Computed values

GGA-PBEsol gives FeRuGa6 (space group Pmn21) (remark: doubtful: the gap is so narrow that the bands may be inverted) a hole effective mass (harmonic mean over directions) of 0.780 m_e.
LDA predicts that Y3InO (space group Pm-3m) has a ΔHf of -1.69 eV atom⁻¹.
RPA@r²SCAN gives rhombohedral titanium oxide Ti3O (space group R-3c) a ΔHf of -1.46 eV atom⁻¹.
GGA-PBEsol gives post-perovskite CaPtO3 a calculated energy gap of 1.22 eV.
HSE06 gives cubic VMo3 intermetallic (space group Fm-3m) a ΔHf of -0.11 eV atom⁻¹.
PBEsol+DMFT predicts that B2 MnPd (applied [110]–[001] shear of +1.8%) (remark: not the ground state) has a maximum PM-phase persistent d-shell moment of 3.976 Bohr magnetons and a maximum equal-time d-shell moment of 4.051 Bohr magnetons.
GGA-PBEsol gives tetragonal Zr3AgZn2 intermetallic (space group P4/mmm) ((001) in-plane biaxial strain of +1.6%) an atomic volume of 18.5 Å3/atom.
LDA predicts that monoclinic IrRhPt10 intermetallic (space group C2/m) ((001) in-plane biaxial strain of +1.5%) has a calculated energy gap of 0.00 eV.